DFT results

wolframite-type gallium tantalate, Ca at the Ga position, on 1 of 4 sublattice sites; r²SCAN+rVV10; energy of substitution 0.06 eV
KBi2SbO6 (space group R3); optB86b-vdW; calculated max. energy gap near EF 2.693 eV; calculated ε(lowest unoccupied) − ε(highest occupied) 2.693 eV